hydroxylated wurtzite ZnO(0001), with 5.6 bridging OH per nm², reaction O-ZnEt* → O-ZnH* + CH2=CH2 (β-hydride elimination; following O-H* + ZnEt2 → O-ZnEt* + C2H6; the grafted Zn is bonded to one O and one OH of the surface), 1.08 nm² cell
functional: transition-state theory on ωB97M-V//r²SCAN+rVV10
remark: not checked against measurements; the polar slab has an unscreened field
base-10 logarithm of the barrier-crossing rate constant in s⁻¹ at 100 °C: -12.4
base-10 logarithm of the barrier-crossing rate constant in s⁻¹ at 200 °C: -7.2
base-10 logarithm of the barrier-crossing rate constant in s⁻¹ at 300 °C: -3.8
base-10 logarithm of the barrier-crossing rate constant in s⁻¹ at 400 °C: -1.4

Cl substituting for Ru at the RuAl(110)/Si-terminated 3C-SiC(111) coincidence interface, one solute atom per 1.64 nm², matched at 13:20 surface cells, rotated by 16.1°, SiC strained by 0.8% and -1.3%
functional: DFT (PBEsol)
remark: the same calculation in r2SCAN missed its lab check; an idealized interface, with no sites tried inside the SiC
Rice-Wang ΔW_sep per solute, solute retained on the cleaved RuAl surface (< 0 embrittling): -2.74 eV

clean (110) facet of W, tricarbonyl(trimethylenemethane)ruthenium adsorbed on a full inhibitor layer of acetic acid (bound by AcOH → C2H3O2* + ½ H2; 7.4 per nm²), 1.48 nm² cell, gas at 10 Pa
functional: transition-state theory on rev-vdW-DF2//r²SCAN+rVV10
remark: not checked against measurements; with estimated vibrations
base-10 logarithm of the equilibrium fractional coverage of the intact adsorbate at 250 °C, without reactions: -11.5

one N atom replacing one O atom in a-InGaZnO4 at a reduced density of 4.75 g/cm³, mean over sites
functional: hybrid DFT (HSE06)
remark: a learned potential made the glass; not checked against measurements, and a related check on crystals missed
(+/−) CTL above the VBM: 1.64 eV

amorphous InZnO_x (In/Zn = 1/1), Zn atom (bonded to 4 O at 1.92 to 2.05 Å) (the lower in coupling of 2 such), defect-free, quenched sample 2
functional: DFT (r2SCAN)
remark: such values missed their lab check; a learned potential made the glass
nuclear quadrupole coupling constant C_Q of ⁶⁷Zn: -21.9 MHz
η_Q: 0.22

zinc-blende AlAs (F-43m), vacancy of Al next to a vacancy of As, in its lowest form at each charge
functional: DD-r²SCAN
remark: not checked against measurements
(0/2−) CTL above the VBM: 1.24 eV
rate of change with pressure of E_T − E_V for the (0/-2) level: -80 meV/GPa
d(E_C − E_T)/dp, 0/-2 level: 62 meV/GPa

reaction MoH2(EtCp)2* → MoH2(cyclo[C(CHCH3)CHCHCHCH])(EtCp)* + H* on Mo(110)
functional: r²SCAN+rVV10//rev-vdW-DF2
remark: this method puts whole depositions too far uphill
reaction energy at infinite separation of the adsorbed species: -0.90 eV

reaction Rh(CH2CHCH)* → Rh* + CH2CHCH* on Si-terminated MnP-type RhSi(011) (axes b < a < c)
functional: optB88-vdW//rev-vdW-DF2
remark: the same calculation in rev-vdW-DF2 missed its lab check; DFT didn't follow the whole path
forward activation barrier from the adsorbed reactant: 0.31 eV

oxygen vacancy (V_O) close to the interface between amorphous Al2O3 and amorphous InGaZn4O7, 2.2 Å into the amorphous InGaZn4O7 from interface 1
functional: HISS
remark: one site in one model; a metastable level in HSE06; the glass itself may hold the carrier; a lower structure may be missing; the same calculation in HSE06 missed its lab check
+2/+1 trap level above the valence band edge of amorphous InGaZn4O7: 2.85 eV

gaseous CaF2⁺, doublet, cation of: calcium difluoride
functional: ωB97X-D3(BJ)
q_Hirshfeld(Ca): 1.32 e
Hirshfeld atomic charge of each F: -0.16 e
Hirshfeld spin on Ca: -0.01
spin population (Hirshfeld) of each fluorine atom: 0.51

Ti substituting for one Ni atom at a depth of 1.6 Å in Ni/Si-terminated NiSi(010), axes b < a < c
functional: r²SCAN+rVV10 on rescaled rev-vdW-DF2 geometries
remark: the same calculation in rev-vdW-DF2 missed its lab check on pure metals; a host atom moved far off its site
incorporation energy of Ti in place of Ni with respect to crystalline Ti and ferromagnetic crystalline Ni: 0.47 eV
ΔE_seg (this site minus the equivalent site at 5.0 Å depth): -1.04 eV

Cu2Al3 (P-3m1), off-center O on the Cu site
functional: RPBE
remark: not checked against measurements
formation energy above that of the most favorable O site, at the Cu-rich extreme where the formation energy of a native defect falls to zero: 0.00 eV
formation energy above that of the most favorable O site, at the Al-rich extreme where the formation energy of a native defect falls to zero: 0.00 eV
formation energy relative to the most stable O site, at the midpoint of the chemical potential range: 0.00 eV

the reaction CH2OH* → CH2* + OH* on Si-terminated Mo5Si3(110)
functional: optB88-vdW//rev-vdW-DF2
remark: the same calculation in rev-vdW-DF2 missed its lab check
forward activation barrier from the adsorbed reactant: 0.49 eV

added Zn atom in a-SiCN:H (H content 39 at.%), charge 0, mean over cells
functional: PBEsol on r²SCAN geometries
remark: not checked against measurements; the glass is a bond-switching model
ΔE‡ for 10 Å migration from the lowest-energy site: 1.87 eV

3C-SiC (F-43m), Sb on Si's site, charge +1
functional: PBEsol (partly with r²SCAN force constants) + T-matrix
remark: not checked against measurements; the defect's scattering is probably a little low; a weak resonance can come from the cell's size; from a small supercell, whose images affect the defect strongly
resonance frequency for phonon scattering: 4.6 THz

C at the Nb Σ3 (111) symmetric tilt GB with [1-10] tilt axis (bcc), one solute atom per 0.76 nm²
functional: RPBE
remark: the same calculation in r2SCAN missed its lab check; a lower structure of the clean boundary exists
solute trapping energy at the most stable trap site relative to an interstitial site in bulk Nb, negative if trapped: -0.50 eV

hafnium-doped rocksalt Al0.75Sc0.25N, dopant site fraction 6.25%, compensating cation-vacancy site fraction 2.08%, stress-free, one quasi-random Al32Sc12Hf3N48 cell
functional: r²SCAN+rVV10
remark: this method missed its lab check
energy relative to the wurtzite-type (B4) structure: 110.3 meV per formula unit

a-Si3N4 with 4.3×10¹⁴ cm⁻² NH2 and 4.3×10¹⁴ cm⁻² NH versus a-SiO2 with 4.1×10¹⁴ cm⁻² OH, initial uptake of HfI4 with no inhibitor, precursor at 10 Pa
functional: transition-state theory on rev-vdW-DF2//r²SCAN+rVV10 (no better than guessing on published processes)
remark: this method missed its lab check on sticking probabilities; first steps on ideal surfaces, not a film's selectivity; one patch of a glass that a learned potential made; the reference surface relaxed to a lower form; the slab has a lower form; this approach missed its lab check on selectivity; uptake on Si3N4 may be too high
log10[uptake rate on Si3N4 / uptake rate on SiO2] at 150 °C: 0.0
log10[uptake rate on Si3N4 / uptake rate on SiO2] at 250 °C: 0.0
log10[uptake rate on Si3N4 / uptake rate on SiO2] at 350 °C: 0.2

amorphous SiO2 surface at a coverage of 4.1 Si-CH3 groups per nm², O atom (in a molecule with no bond to the surface; bonded to C) of intact adsorbed benzaldehyde, coverage 0.69 per nm²
functional: PBEsol ΔSCF on r²SCAN+rVV10 geometries
remark: not checked against measurements; one small patch, and a learned potential made the glass; at best metastable, as a reacted form is lower
core-level O 1s binding-energy shift (relative to O bonded to C in gaseous benzaldehyde): -1.16 eV

gas-phase reaction MoOCl → MoO + Cl
functional: rev-vdW-DF2//PBE0-D3(BJ)
ΔH_rxn at 298 K: 471.5 kJ mol⁻¹

MoOCl2(ad) → MoCl2(ad) + O(ad) on β-Mo2N(001) (Mo/N-terminated)
functional: harmonic transition-state theory on r²SCAN+rVV10//rev-vdW-DF2
remark: the same calculation in rev-vdW-DF2 missed its lab check on barriers
log₁₀ of the forward rate constant k_f (s⁻¹) at 200 °C: 1.7
log₁₀ of the forward rate constant k_f (s⁻¹) at 300 °C: 3.7
log₁₀ of the forward rate constant k_f (s⁻¹) at 400 °C: 5.1
log10 of the reverse reaction rate per site in s⁻¹ at unit coverages and 300 °C: 7.6

bare Ta(110), ordered monolayer of the phosphonic acid C18H39O3P (R-PO(OH)2 → RPO3H* + ½ H2, R = octadecyl), 3.72 molecules per nm², 2 per cell
functional: rev-vdW-DF2
remark: this kind of calculation missed its lab check; such changes were mostly too negative
overlayer-induced change in work function ΔW: -2.33 eV

gas-phase DEA reaction AlClI + e⁻ → AlCl + I⁻
functional: r²SCAN-D4//ωB97X-D3(BJ)
remark: not checked against measurements
thermochemical onset at 0 K: -1.09 eV

C at the Σ7 STGB (boundary plane (21-30), tilt axis [0001]) in hcp Ru, interstitial, 1.64 solute atoms per nm²
functional: LAK + Landauer transport
remark: the same calculation in r2SCAN missed its lab check on pure metals' clean boundaries; may not be converged
excess specific resistance relative to the clean boundary: 0.068 fΩ m²
AR: 0.647 fΩ m²
average reflection probability R: 48.8 %
Landauer conductance divided by cross-sectional area: 0.7536 ×10¹⁵ S/m²

H interstitial in amorphous In-Ga-O (In:Ga = 1:2)
functional: HISS + transition-state theory with r²SCAN prefactors
remark: a learned potential made the glass; the activation energy is too high, to judge by measurements
sample-to-sample spread (σ) of the diffusion activation energy E_a, q = +1, over 100–400 °C: 0.24 eV

MoAs2 (C2/m), r2SCAN structure, axes b < c < a
functional: PBEsol + Boltzmann transport with a constant mean free path
remark: the same calculation in r2SCAN missed its lab check; a component's sign depends on the scattering that is assumed; so anisotropic that a polycrystal's value can lie far from the mean
ordinary Hall effect (OHE) coefficient averaged over orientations at 295 K (weak field, negative for electrons): -3.36 ×10⁻¹⁰ m³/C

amorphous HfO2 with 6.7 OH per nm², reaction C4H12NSi* + H2 → C4H13NSi + H* at a full inhibitor layer of bis(dimethylamino)dimethylsilane (bound by SiMe2(NMe2)2 + H* → SiC4H12N* + C2H7N; 1.7 per nm²), 1.19 nm² cell
functional: ωB97M-V//r²SCAN+rVV10
remark: r2SCAN+rVV10 missed its lab check on layers' densities and losses; from a constrained structure, not a true saddle; one patch of a glass that a learned potential made
energy barrier with respect to the adsorbed state: 2.84 eV
E_TS relative to the separated reactants: 2.77 eV

La,Si-codoped t-ZrO2 (P42/nmc) with 12.5% La and 6.25% Si on the cation sublattice and 3.12% of O sites vacant for charge compensation, stress-free, one quasi-random Zr26La4Si2O62 cell
functional: DFT (PBEsol)
remark: the same calculation in r2SCAN+rVV10 missed its lab check; the polar phase is strongly distorted; the tetragonal cell is distorted, and is tetragonal only on average
relative energy (polar Pca2_1 phase = 0): -69.7 meV per formula unit

perovskite-structured CaTiO3, (001) film clamped to the lattice of SrVO3, space group P21/m, pseudocubic axes a ≤ b, single domain at 0 K and fixed strain
functional: DFT (LDA)
remark: the same calculation in r2SCAN+rVV10 missed its lab check; functionals disagree over twofold along one direction; r2SCAN+rVV10 overestimates undoped CaTiO3's permittivity
mean zero-frequency dielectric permittivity ε(0): 222
out-of-plane static dielectric constant: 174
static dielectric constant along a: 237
static permittivity ε_b: 257
static permittivity ε_c: 173

the reaction cyclo[C(CH2)CHCHCHCH]* + O* → cyclo[C(CH)CHCHCHCH]* + OH* on Rh(111)
functional: RPBE//rev-vdW-DF2
ΔE‡ from the separately adsorbed reactants: 1.72 eV

the coincidence interface of Mo(110) with Si-terminated 3C-SiC(111), matched at 6:5 surface cells, rotated by 19.5°, SiC strained by 2.3% and 0.2%
functional: DFT (PBEsol)
remark: the same calculation in r2SCAN missed its lab check; an idealized interface; its electronic or magnetic state is unsure
W_ad: 4.23 J m⁻²
work of separation for cleavage at the interface, each surface retaining its interfacial atoms: 4.69 J m⁻²

isolated Fe⁰–Ni⁰ atom pair, lowest electronic state found, classical scattering by the repulsive part of the potential, by centre-of-mass energy
functional: scalar-relativistic CCSD(T)
remark: not checked against measurements; less sure, as one determinant describes the pair poorly
momentum-transport cross section for collisions at 100 eV: 3.10 Å²
momentum-transport cross section for collisions at 300 eV: 1.93 Å²
momentum-transport cross section for collisions at 1000 eV: 1.05 Å²
momentum-transport cross section for collisions at 3000 eV: 0.558 Å²